Relaxed structures from a DFT study of SiH2CH3 adsorbed on Si-terminated PtSi(011) (axes b < a < c) precovered with 3.8 CH2CHCH2 per nm²

They can include metastable forms and reference structures, such as a clean host or a free molecule. Learned potentials proposed many of the starting structures, and made any amorphous part.

A slab (C19H35Pt48Si49), relaxed in rev-vdW-DF2 with the first 48 atoms held:
151
Lattice="13.2958 0 0 -5.9615 11.8844 0 0 0 25" pbc="T T F"
Si 6.135 1.099 6
Si 12.101 1.52 6
Si 1.321 4.07 6
Si 7.286 4.491 6
Si -3.494 7.041 6
Si 2.472 7.462 6
Si 4.988 10.012 6
Si -2.342 10.433 6
Pt 3.877 0.831 6.859
Pt 8.06 2.352 6.859
Pt -0.938 3.802 6.859
Pt 3.245 5.323 6.859
Pt 7.544 6.773 6.859
Pt -1.569 8.294 6.859
Pt 2.729 9.744 6.859
Pt 6.912 11.265 6.859
Pt 10.164 0.376 7.21
Pt 1.167 1.826 7.21
Pt 5.35 3.347 7.21
Pt 9.648 4.797 7.21
Pt 0.535 6.318 7.21
Pt 4.834 7.768 7.21
Pt -4.279 9.289 7.21
Pt 0.019 10.739 7.21
Si 7.906 0.108 8.069
Si 10.422 2.658 8.069
Si 3.091 3.079 8.069
Si 5.607 5.629 8.069
Si -1.723 6.051 8.069
Si 0.793 8.601 8.069
Si 6.758 9.022 8.069
Si -4.021 11.572 8.069
Si 4.608 0.151 9.099
Si 7.124 2.701 9.099
Si -0.206 3.122 9.099
Si 2.31 5.672 9.099
Si 8.275 6.093 9.099
Si -2.505 8.643 9.099
Si 3.461 9.065 9.099
Si 5.977 11.615 9.099
Pt 0.567 0.984 9.958
Pt 4.866 2.433 9.958
Pt 9.049 3.955 9.958
Pt 0.051 5.405 9.958
Pt 4.234 6.926 9.958
Pt 8.533 8.376 9.958
Pt -0.58 9.897 9.958
Pt 3.719 11.347 9.958
Pt -2.694 6.401 10.248
Pt 6.932 0.471 10.287
Pt 11.179 1.957 10.267
Pt 2.126 3.44 10.265
Pt 6.37 4.928 10.265
Pt 1.559 7.902 10.252
Pt 5.791 9.385 10.268
Pt -3.271 10.87 10.27
Si -0.699 7.592 11.035
Si 2.858 1.292 11.077
Si 8.937 1.643 11.089
Si -1.96 4.261 11.114
Si 4.129 4.608 11.074
Si 6.514 7.241 11.089
Si 1.693 10.214 11.079
Si 7.785 10.554 11.097
Si -0.453 1.206 12.308
Si 5.513 1.599 12.306
Si 8.043 4.154 12.306
Si 0.706 4.565 12.273
Si 3.261 7.119 12.29
Si 9.136 7.572 12.293
Si -1.604 10.103 12.29
Si 4.375 10.548 12.288
Pt 1.555 2.385 13.03
Pt 10.017 5.362 13.032
Pt 0.908 6.884 12.977
Pt 10.509 0.969 13.079
Pt 5.698 3.91 13.051
Pt -1.838 7.814 13.091
Pt 5.204 8.34 13.066
Pt 2.441 9.31 13.138
Pt -3.947 9.886 13.075
Pt 0.369 11.262 13.131
Pt 3.564 0.391 13.164
Pt 7.813 1.855 13.174
Pt -1.228 3.385 13.225
Pt 3.02 4.829 13.159
Pt 7.207 6.326 13.17
Pt 6.668 10.801 13.188
Si 1.271 0.174 14.124
Si 3.805 2.687 14.127
Si 9.775 3.124 14.132
Si -0.984 5.729 14.091
Si 4.954 6.075 14.131
Si 7.465 8.639 14.147
Si 0.162 8.963 14.068
Si 2.653 11.602 14.122
H 5.788 1.012 15.878
H 2.496 6.807 15.916
C 0.966 0.443 15.998
C 4.181 2.516 15.998
H 1.022 2.651 16.013
C 9.526 3.388 16.011
H 7.636 4.524 15.972
C -0.72 6.128 16.043
C 4.645 6.348 16.004
H 9.133 6.8 16.047
C -0.124 8.626 16.014
C 2.905 11.416 16.011
C -1.064 7.526 16.099
H -2.127 7.772 16.123
H 5.097 11.542 16.089
H 4.831 3.386 16.198
H 10.197 4.24 16.227
H 4.994 7.385 16.161
H 0.313 5.867 16.297
Si 8.238 7.978 16.29
H 1.969 0.264 16.429
H 8.67 0.554 16.386
C 4.869 1.262 16.422
C 0.467 1.789 16.404
H 0.871 8.418 16.433
H -0.538 9.57 16.398
H 2.102 10.765 16.398
C 4.249 10.941 16.441
H -5.662 11.532 16.366
H 9.943 2.508 16.53
C 8.147 3.7 16.486
H -1.45 5.477 16.545
C 3.236 6.214 16.469
H 3.243 2.671 16.557
H 5.32 5.686 16.573
H -3.36 9.796 16.647
H 7.102 7.49 17.136
C -0.587 2.011 17.197
C 4.481 9.851 17.18
C -4.086 9.261 17.278
C 4.456 0.461 17.412
H -0.885 3.025 17.469
C 7.527 3.059 17.482
C 2.839 5.447 17.492
H 3.668 9.215 17.542
H 5.495 9.555 17.455
H 12.114 1.192 17.61
H -4.75 10.006 17.738
H -0.943 11.454 17.696
H 6.522 3.332 17.805
H 1.796 5.397 17.809
H 3.558 0.682 17.996
H 8.005 2.236 18.021
H 3.55 4.844 18.061
H -3.54 8.751 18.087

A slab (C19H35Pt48Si49), relaxed in rev-vdW-DF2 with the first 48 atoms held:
151
Lattice="13.2958 0 0 -5.9615 11.8844 0 0 0 25" pbc="T T F"
Si 6.135 1.099 6
Si 12.101 1.52 6
Si 1.321 4.07 6
Si 7.286 4.491 6
Si -3.494 7.041 6
Si 2.472 7.462 6
Si 4.988 10.012 6
Si -2.342 10.433 6
Pt 3.877 0.831 6.859
Pt 8.06 2.352 6.859
Pt -0.938 3.802 6.859
Pt 3.245 5.323 6.859
Pt 7.544 6.773 6.859
Pt -1.569 8.294 6.859
Pt 2.729 9.744 6.859
Pt 6.912 11.265 6.859
Pt 10.164 0.376 7.21
Pt 1.167 1.826 7.21
Pt 5.35 3.347 7.21
Pt 9.648 4.797 7.21
Pt 0.535 6.318 7.21
Pt 4.834 7.768 7.21
Pt -4.279 9.289 7.21
Pt 0.019 10.739 7.21
Si 7.906 0.108 8.069
Si 10.422 2.658 8.069
Si 3.091 3.079 8.069
Si 5.607 5.629 8.069
Si -1.723 6.051 8.069
Si 0.793 8.601 8.069
Si 6.758 9.022 8.069
Si -4.021 11.572 8.069
Si 4.608 0.151 9.099
Si 7.124 2.701 9.099
Si -0.206 3.122 9.099
Si 2.31 5.672 9.099
Si 8.275 6.093 9.099
Si -2.505 8.643 9.099
Si 3.461 9.065 9.099
Si 5.977 11.615 9.099
Pt 0.567 0.984 9.958
Pt 4.866 2.433 9.958
Pt 9.049 3.955 9.958
Pt 0.051 5.405 9.958
Pt 4.234 6.926 9.958
Pt 8.533 8.376 9.958
Pt -0.58 9.897 9.958
Pt 3.719 11.347 9.958
Pt -2.692 6.408 10.25
Pt 6.934 0.472 10.267
Pt 11.18 1.952 10.264
Pt 2.125 3.438 10.256
Pt 6.369 4.928 10.267
Pt 1.546 7.906 10.253
Pt 5.793 9.385 10.264
Pt -3.266 10.868 10.269
Si 2.856 1.291 11.075
Si 8.937 1.641 11.081
Si -1.954 4.258 11.09
Si 4.127 4.609 11.071
Si 6.521 7.241 11.091
Si -0.716 7.601 11.092
Si 1.703 10.213 11.071
Si 7.79 10.551 11.097
Si -0.447 1.193 12.303
Si 5.501 1.608 12.298
Si 8.024 4.146 12.298
Si 0.71 4.576 12.266
Si 3.258 7.117 12.282
Si 9.159 7.568 12.309
Si -1.597 10.088 12.303
Si 4.382 10.546 12.287
Pt 1.548 2.388 13.02
Pt 10.01 5.345 12.994
Pt 0.908 6.893 12.984
Pt 10.511 0.965 13.066
Pt 5.689 3.914 13.055
Pt 5.21 8.338 13.057
Pt 2.456 9.308 13.139
Pt -3.941 9.877 13.073
Pt 0.392 11.283 13.06
Pt 3.558 0.385 13.158
Pt 7.807 1.857 13.159
Pt -1.236 3.379 13.202
Pt 3.015 4.827 13.152
Pt 7.212 6.322 13.172
Pt -1.826 7.804 13.23
Pt 6.675 10.792 13.188
Si 1.275 0.174 14.125
Si 3.798 2.679 14.121
Si 9.767 3.115 14.114
Si -0.968 5.673 14.078
Si 4.947 6.081 14.128
Si 7.464 8.634 14.148
Si 0.205 9.03 14.066
Si 2.653 11.606 14.111
C -1.505 7.684 15.557
H 2.398 6.815 15.802
C -0.544 8.829 15.808
H 5.765 0.978 15.86
C -1.019 6.281 15.88
H -2.534 7.865 15.866
C 0.962 0.465 15.995
C 4.179 2.505 15.99
H 1.064 2.672 15.984
C 9.521 3.361 15.994
H 7.63 4.499 15.963
C 4.545 6.359 15.986
H -1.088 9.76 16.034
C 2.854 11.43 16.006
H 4.838 3.37 16.188
H 10.204 4.199 16.226
H 8.959 6.766 16.167
H 4.872 7.398 16.162
H 5.035 11.656 16.153
Si 8.099 7.982 16.337
H 1.958 0.269 16.436
H 8.561 0.555 16.38
C 4.856 1.245 16.412
C 0.489 1.827 16.38
C 3.112 6.203 16.368
H -0.041 6.254 16.383
H 2.071 10.738 16.363
H -5.686 11.572 16.364
H 9.93 2.469 16.499
C 8.145 3.677 16.476
H -1.753 5.724 16.482
C 4.206 11.011 16.469
H 3.245 2.669 16.552
H 5.196 5.702 16.589
H 0.194 8.63 16.605
H -3.503 9.793 16.772
H 6.898 7.542 17.111
C -0.568 2.084 17.159
C 4.464 9.919 17.196
C 2.661 5.394 17.335
C 4.445 0.458 17.414
H -0.847 3.109 17.41
C -4.254 9.254 17.368
C 7.531 3.041 17.479
H 3.667 9.243 17.52
H 5.481 9.663 17.499
H 12.111 1.285 17.581
H 1.6 5.325 17.579
H -0.964 11.445 17.698
H 6.528 3.317 17.808
H -4.935 9.994 17.81
H 3.34 4.773 17.924
H 3.558 0.699 18.007
H 8.011 2.221 18.02
H -3.737 8.734 18.19

A slab (C19H35Pt48Si49), relaxed in rev-vdW-DF2 with the first 48 atoms held:
151
Lattice="13.2958 0 0 -5.9615 11.8844 0 0 0 25" pbc="T T F"
Si 6.135 1.099 6
Si 12.101 1.52 6
Si 1.321 4.07 6
Si 7.286 4.491 6
Si -3.494 7.041 6
Si 2.472 7.462 6
Si 4.988 10.012 6
Si -2.342 10.433 6
Pt 3.877 0.831 6.859
Pt 8.06 2.352 6.859
Pt -0.938 3.802 6.859
Pt 3.245 5.323 6.859
Pt 7.544 6.773 6.859
Pt -1.569 8.294 6.859
Pt 2.729 9.744 6.859
Pt 6.912 11.265 6.859
Pt 10.164 0.376 7.21
Pt 1.167 1.826 7.21
Pt 5.35 3.347 7.21
Pt 9.648 4.797 7.21
Pt 0.535 6.318 7.21
Pt 4.834 7.768 7.21
Pt -4.279 9.289 7.21
Pt 0.019 10.739 7.21
Si 7.906 0.108 8.069
Si 10.422 2.658 8.069
Si 3.091 3.079 8.069
Si 5.607 5.629 8.069
Si -1.723 6.051 8.069
Si 0.793 8.601 8.069
Si 6.758 9.022 8.069
Si -4.021 11.572 8.069
Si 4.608 0.151 9.099
Si 7.124 2.701 9.099
Si -0.206 3.122 9.099
Si 2.31 5.672 9.099
Si 8.275 6.093 9.099
Si -2.505 8.643 9.099
Si 3.461 9.065 9.099
Si 5.977 11.615 9.099
Pt 0.567 0.984 9.958
Pt 4.866 2.433 9.958
Pt 9.049 3.955 9.958
Pt 0.051 5.405 9.958
Pt 4.234 6.926 9.958
Pt 8.533 8.376 9.958
Pt -0.58 9.897 9.958
Pt 3.719 11.347 9.958
Pt 6.935 0.47 10.275
Pt 11.182 1.954 10.251
Pt 2.124 3.438 10.258
Pt 6.368 4.929 10.266
Pt -2.693 6.408 10.251
Pt 1.547 7.905 10.254
Pt 5.793 9.384 10.267
Pt -3.265 10.869 10.267
Si 2.856 1.291 11.074
Si 8.938 1.643 11.077
Si -1.954 4.258 11.088
Si 4.127 4.609 11.072
Si 6.521 7.24 11.094
Si -0.713 7.599 11.09
Si 1.702 10.211 11.078
Si 7.79 10.552 11.095
Si -0.441 1.195 12.304
Si 5.506 1.602 12.296
Si 8.016 4.144 12.297
Si 0.711 4.576 12.268
Si 3.256 7.119 12.285
Si 9.154 7.568 12.307
Si -1.588 10.083 12.306
Si 4.38 10.548 12.285
Pt 10.517 0.979 13.031
Pt 1.551 2.388 13.026
Pt 10.001 5.342 12.994
Pt 0.907 6.895 12.992
Pt 5.688 3.913 13.051
Pt 5.205 8.339 13.066
Pt 2.453 9.312 13.149
Pt -3.938 9.878 13.065
Pt 0.397 11.276 13.088
Pt 3.563 0.38 13.152
Pt 7.809 1.849 13.159
Pt -1.24 3.384 13.202
Pt 3.015 4.826 13.152
Pt 7.21 6.326 13.178
Pt -1.834 7.793 13.219
Pt 6.672 10.792 13.185
Si 1.279 0.169 14.119
Si 3.802 2.673 14.118
Si 9.752 3.127 14.108
Si -0.968 5.67 14.075
Si 4.947 6.077 14.133
Si 7.465 8.644 14.147
Si 0.199 9.022 14.084
Si 2.675 11.615 14.118
C -1.551 7.662 15.546
H 5.689 0.848 15.801
H 2.364 6.7 15.775
H -2.587 7.837 15.838
C -0.598 8.809 15.803
C -1.058 6.265 15.879
C 0.968 0.435 15.992
C 4.209 2.482 15.981
C 9.481 3.259 16
C 4.525 6.315 15.991
H 4.026 9.466 16.017
H -1.145 9.743 16.016
C 3.099 11.461 15.986
H 10.013 0.127 16.085
H 1.034 2.643 16.056
H 7.488 2.33 16.171
H 4.906 3.32 16.166
H 8.839 6.765 16.233
H 4.831 7.354 16.204
H -5.663 11.521 16.346
H 1.968 0.261 16.433
C 4.836 1.193 16.399
C 0.454 1.775 16.392
H 10.07 2.401 16.377
H 9.984 4.174 16.353
H -1.804 5.691 16.45
C 3.09 6.112 16.351
H -0.096 6.248 16.41
Si 8.058 8.038 16.359
C 8.084 3.184 16.515
C 3.246 10.069 16.498
H 8.289 0.128 16.552
H 3.293 2.687 16.559
H 5.188 5.657 16.579
H 0.133 8.621 16.607
H -3.473 9.796 16.746
C -0.647 1.984 17.122
H 6.82 7.709 17.135
C 2.65 5.293 17.314
C 4.434 0.453 17.44
H -0.963 2.992 17.397
C 7.53 4.053 17.366
C -4.218 9.273 17.363
H 12.032 1.153 17.48
H 1.586 5.189 17.537
C 2.508 9.534 17.478
H 6.513 3.912 17.738
H 8.076 4.925 17.734
H -1.017 11.412 17.713
H 2.661 8.507 17.814
H -4.861 10.027 17.836
H 3.338 4.699 17.92
H 1.732 10.117 17.983
H 3.592 0.756 18.069
H -3.687 8.73 18.16

A slab (C19H35Pt48Si49), relaxed in rev-vdW-DF2 with the first 48 atoms held:
151
Lattice="13.2958 0 0 -5.9615 11.8844 0 0 0 25" pbc="T T F"
Si 6.135 1.099 6
Si 12.101 1.52 6
Si 1.321 4.07 6
Si 7.286 4.491 6
Si -3.494 7.041 6
Si 2.472 7.462 6
Si 4.988 10.012 6
Si -2.342 10.433 6
Pt 3.877 0.831 6.859
Pt 8.06 2.352 6.859
Pt -0.938 3.802 6.859
Pt 3.245 5.323 6.859
Pt 7.544 6.773 6.859
Pt -1.569 8.294 6.859
Pt 2.729 9.744 6.859
Pt 6.912 11.265 6.859
Pt 10.164 0.376 7.21
Pt 1.167 1.826 7.21
Pt 5.35 3.347 7.21
Pt 9.648 4.797 7.21
Pt 0.535 6.318 7.21
Pt 4.834 7.768 7.21
Pt -4.279 9.289 7.21
Pt 0.019 10.739 7.21
Si 7.906 0.108 8.069
Si 10.422 2.658 8.069
Si 3.091 3.079 8.069
Si 5.607 5.629 8.069
Si -1.723 6.051 8.069
Si 0.793 8.601 8.069
Si 6.758 9.022 8.069
Si -4.021 11.572 8.069
Si 4.608 0.151 9.099
Si 7.124 2.701 9.099
Si -0.206 3.122 9.099
Si 2.31 5.672 9.099
Si 8.275 6.093 9.099
Si -2.505 8.643 9.099
Si 3.461 9.065 9.099
Si 5.977 11.615 9.099
Pt 0.567 0.984 9.958
Pt 4.866 2.433 9.958
Pt 9.049 3.955 9.958
Pt 0.051 5.405 9.958
Pt 4.234 6.926 9.958
Pt 8.533 8.376 9.958
Pt -0.58 9.897 9.958
Pt 3.719 11.347 9.958
Pt 6.935 0.47 10.275
Pt 11.182 1.954 10.251
Pt 2.124 3.438 10.258
Pt 6.368 4.929 10.266
Pt -2.693 6.408 10.251
Pt 1.547 7.905 10.254
Pt 5.793 9.384 10.268
Pt -3.265 10.869 10.267
Si 2.856 1.291 11.074
Si 8.938 1.643 11.076
Si -1.954 4.258 11.088
Si 4.127 4.609 11.072
Si 6.521 7.24 11.094
Si -0.713 7.599 11.089
Si 1.702 10.211 11.078
Si 7.79 10.552 11.095
Si -0.441 1.195 12.304
Si 5.505 1.602 12.296
Si 8.015 4.144 12.296
Si 0.71 4.576 12.268
Si 3.255 7.12 12.285
Si 9.153 7.569 12.307
Si -1.589 10.084 12.306
Si 4.38 10.547 12.285
Pt 10.516 0.979 13.03
Pt 1.551 2.388 13.026
Pt 10 5.341 12.994
Pt 0.907 6.896 12.993
Pt 5.688 3.913 13.051
Pt 5.205 8.34 13.066
Pt 2.453 9.312 13.149
Pt -3.938 9.878 13.065
Pt 0.396 11.276 13.089
Pt 3.562 0.38 13.153
Pt 7.809 1.849 13.158
Pt -1.24 3.384 13.201
Pt 3.015 4.826 13.153
Pt 7.21 6.326 13.177
Pt -1.836 7.792 13.217
Pt 6.671 10.792 13.185
Si 1.278 0.169 14.119
Si 3.802 2.673 14.119
Si 9.752 3.126 14.108
Si -0.969 5.67 14.075
Si 4.947 6.078 14.133
Si 7.464 8.645 14.147
Si 0.198 9.022 14.084
Si 2.675 11.615 14.118
C -1.556 7.663 15.543
H 5.68 0.843 15.807
H 2.371 6.719 15.779
H -2.592 7.837 15.834
C -0.604 8.81 15.802
C -1.062 6.266 15.878
C 0.965 0.435 15.991
C 4.209 2.485 15.982
C 9.48 3.253 16
C 4.529 6.317 15.992
H 3.973 9.439 16.028
H -1.152 9.743 16.012
C 3.103 11.459 15.986
H 10.034 0.096 16.076
H 1.035 2.643 16.054
H 7.479 2.341 16.164
H 4.911 3.318 16.165
H 8.836 6.766 16.236
H 4.843 7.353 16.205
H -5.669 11.523 16.345
H 1.964 0.259 16.433
C 4.828 1.192 16.403
C 0.453 1.776 16.391
H 10.06 2.388 16.373
H 9.991 4.161 16.359
H -1.809 5.692 16.448
C 3.093 6.125 16.353
H -0.101 6.25 16.41
Si 8.056 8.04 16.36
C 8.082 3.187 16.513
C 3.211 10.066 16.506
H 8.313 0.153 16.552
H 3.294 2.696 16.56
H 5.188 5.654 16.578
H 0.126 8.622 16.607
H -3.473 9.797 16.744
C -0.648 1.987 17.121
H 6.818 7.715 17.137
C 2.648 5.308 17.316
C 4.419 0.456 17.444
H -0.963 2.996 17.394
C 7.535 4.057 17.369
C -4.218 9.276 17.362
H 12.03 1.158 17.479
H 1.584 5.212 17.542
C 2.46 9.559 17.491
H 6.516 3.923 17.738
H 8.089 4.922 17.742
H -1.038 11.412 17.718
H 2.587 8.53 17.832
H -4.86 10.031 17.835
H 3.333 4.708 17.92
H 1.701 10.165 17.993
H 3.577 0.764 18.071
H -3.686 8.733 18.159

A slab (C19H35Pt48Si49), relaxed in rev-vdW-DF2 with the first 48 atoms held:
151
Lattice="13.2958 0 0 -5.9615 11.8844 0 0 0 25" pbc="T T F"
Si 6.135 1.099 6
Si 12.101 1.52 6
Si 1.321 4.07 6
Si 7.286 4.491 6
Si -3.494 7.041 6
Si 2.472 7.462 6
Si 4.988 10.012 6
Si -2.342 10.433 6
Pt 3.877 0.831 6.859
Pt 8.06 2.352 6.859
Pt -0.938 3.802 6.859
Pt 3.245 5.323 6.859
Pt 7.544 6.773 6.859
Pt -1.569 8.294 6.859
Pt 2.729 9.744 6.859
Pt 6.912 11.265 6.859
Pt 10.164 0.376 7.21
Pt 1.167 1.826 7.21
Pt 5.35 3.347 7.21
Pt 9.648 4.797 7.21
Pt 0.535 6.318 7.21
Pt 4.834 7.768 7.21
Pt -4.279 9.289 7.21
Pt 0.019 10.739 7.21
Si 7.906 0.108 8.069
Si 10.422 2.658 8.069
Si 3.091 3.079 8.069
Si 5.607 5.629 8.069
Si -1.723 6.051 8.069
Si 0.793 8.601 8.069
Si 6.758 9.022 8.069
Si -4.021 11.572 8.069
Si 4.608 0.151 9.099
Si 7.124 2.701 9.099
Si -0.206 3.122 9.099
Si 2.31 5.672 9.099
Si 8.275 6.093 9.099
Si -2.505 8.643 9.099
Si 3.461 9.065 9.099
Si 5.977 11.615 9.099
Pt 0.567 0.984 9.958
Pt 4.866 2.433 9.958
Pt 9.049 3.955 9.958
Pt 0.051 5.405 9.958
Pt 4.234 6.926 9.958
Pt 8.533 8.376 9.958
Pt -0.58 9.897 9.958
Pt 3.719 11.347 9.958
Pt -3.253 10.868 10.234
Pt 6.935 0.473 10.265
Pt 11.178 1.962 10.27
Pt 2.118 3.438 10.3
Pt 6.363 4.926 10.259
Pt -2.689 6.41 10.271
Pt 1.549 7.9 10.264
Pt 5.793 9.378 10.27
Si 7.787 10.568 11.048
Si 2.839 1.297 11.078
Si 8.934 1.644 11.079
Si -1.959 4.268 11.087
Si 4.119 4.617 11.094
Si 6.522 7.231 11.094
Si -0.689 7.58 11.089
Si 1.699 10.211 11.084
Si -0.452 1.217 12.291
Si 5.5 1.625 12.285
Si 8.038 4.18 12.297
Si 0.701 4.564 12.322
Si 3.221 7.111 12.3
Si 9.191 7.548 12.287
Si -1.568 10.093 12.292
Si 4.326 10.549 12.29
Pt -3.922 9.864 12.939
Pt 5.707 3.948 13.049
Pt 5.18 8.326 13.05
Pt 3.552 0.386 13.13
Pt 10.487 0.978 13.052
Pt 10.02 5.364 13.067
Pt 0.888 6.876 13.051
Pt 6.635 10.807 13.115
Pt 0.39 11.306 13.06
Pt 7.803 1.885 13.154
Pt 1.515 2.364 13.175
Pt -1.262 3.376 13.177
Pt 3.01 4.827 13.201
Pt 7.251 6.372 13.2
Pt -1.791 7.806 13.186
Pt 2.414 9.298 13.157
Si 1.271 0.043 14.114
Si 3.827 2.684 14.124
Si 9.746 3.131 14.124
Si -1.017 5.67 14.149
Si 4.963 6.083 14.129
Si 7.449 8.713 14.067
Si 0.149 9.057 14.124
Si 2.634 11.618 14.125
H 4.523 1.173 15.908
C 4.331 2.263 15.935
H 7.367 4.205 15.921
H -3.458 9.701 15.94
C 9.368 3.286 15.996
H 1.001 4.135 15.967
C -0.712 5.513 16.036
C 4.829 6.192 16.033
C 7.806 8.968 16.025
C 0.133 9.209 16.032
C -4.497 10.008 16.059
H 5.591 11.136 16.053
C -4.745 11.425 16.067
H 5.293 2.749 16.166
H 0.81 10.048 16.248
H 9.01 2.284 16.288
H -0.136 6.419 16.292
H 5.873 6.406 16.332
H 8.188 7.988 16.348
H 0.659 8.289 16.346
H 4.144 8.262 16.335
H 11.202 0.943 16.44
C 8.353 4.303 16.392
H 4.571 5.187 16.402
Si 3.184 11.385 16.415
H 2.068 0.111 16.465
H 10.33 3.458 16.504
C 0.039 4.299 16.468
H -1.694 5.587 16.535
H 6.833 9.204 16.48
H -5.701 11.757 16.488
C 3.912 7.222 16.593
H 2.268 2.265 16.714
H -1.847 8.543 16.726
C 4.996 11.79 16.709
C -1.137 9.379 16.778
C 3.287 2.598 16.944
H 2.929 9.998 16.907
H 8.249 0.401 17.218
C 8.56 5.29 17.273
C -0.367 3.428 17.399
C 2.855 6.963 17.371
C -1.438 10.456 17.514
H 2.581 5.94 17.642
H 7.762 5.98 17.551
H -0.74 11.294 17.602
H 0.235 2.558 17.669
H 9.524 5.427 17.769
H 2.242 7.771 17.776
H 5.275 11.609 17.759
H -1.307 3.556 17.942
C 3.495 3.28 18.076
H -2.376 10.534 18.065
H 4.49 3.64 18.352
H 2.678 3.498 18.765
